interstitial F in amorphous In-Ga-Zn oxide (In:Ga:Zn = 10:1:1) by r2SCAN (remark: a learned potential made the glass; not checked against measurements; a lower hop is often missed; one hop doesn't show how mobile it is; the sites that gave a value needn't be typical) → standard deviation over sites of the lowest single-hop barrier (charge -1, F moves to another place) 0.49 eV
oxygen vacancy in amorphous In–Sn–Zn–O (In:Sn:Zn = 1:1:1) by DD-PBE0 (remark: a learned potential made the glass; not checked against measurements; only 9 of 24 sites gave a value; in r2SCAN it would probably ionise first at most sites; a larger cell would probably lower r2SCAN's barrier at most sites) → standard deviation over sites of the lowest single-hop barrier (charge 0, the vacancy moves) 0.69 eV
O vacancy in amorphous In-Ga-Sn-Zn oxide (In:Ga:Sn:Zn = 2:1:1:2) by HISS (remark: a learned potential made the glass; not checked against measurements) → standard deviation over sites of the lowest single-hop barrier (charge +2, the vacancy moves) 0.33 eV